First-principles data

Task: estimate the r2SCAN result for an N vacancy near the interface of Si3N4 on polar Al0.25Ga0.75N surfaces (1.2 Å into a-Si3N4 from interface 1, where Si3N4 meets the metal-polar (0001) face of Al0.25Ga0.75N) (remark: one site in one model; the same calculation in HSE06 missed its lab check).
Answer: Fermi level position above the Al0.25Ga0.75N VBM where the stable charge state changes between +1 and 0 2.34 eV and Fermi level position above the Al0.25Ga0.75N VBM where the stable charge state changes between 0 and -1 2.56 eV

Task: estimate the TASK result for aluminum vacancy near the interface of (0001)-oriented Al0.25Ga0.75N with Al2O3 (0.8 Å into the Al0.25Ga0.75N from interface 1 (Ga-face (0001) Al0.25Ga0.75N against Al2O3), site bonded to 3 N + 1 O) (remark: one site in one model; a metastable level in HSE06; includes a wider rearrangement of the stack; not converged with the cell's size; a broken-symmetry spin state; the same calculation in HSE06 missed its lab check).
Answer: Fermi level position above the Al0.25Ga0.75N VBM where the stable charge state changes between +1 and 0 2.14 eV

Q: What does r2SCAN give for a Ga vacancy near the interface of SiO2 on the polar faces of Al0.25Ga0.75N (5.8 Å into the Al0.25Ga0.75N from interface 1, the metal face, (0001), of Al0.25Ga0.75N against SiO2, at a site bonded to 4 N) (remark: one site in one model; a metastable level in HSE06; a broken-symmetry spin state; the same calculation in HSE06 missed its lab check)?
A: The Fermi level position above the Al0.25Ga0.75N VBM where the stable charge state changes between +1 and 0 is 0.25 eV.